DFT results

Compound  Case  Functional  Remark  Result
cubic In2O3  Ca_In, charge +1, spin 1, on the In site with 6 O at a mean 2.18 Å, about Ci symmetry  PBEsol on HSE06 geometries  a lower, rearranged state exists  spin population summed over all Ca atoms -0.01 electrons; spin population summed over all In atoms -0.03 electrons; spin population summed over all O atoms 2.04 electrons
Si  Ca_i, spin-1/2 defect with charge +1 in a roughly C_3v configuration  PBEsol on HSE06 geometries  probably depends on the cell's size  spin population summed over all Ca atoms 0.06 electrons; spin population summed over all Si atoms 0.94 electrons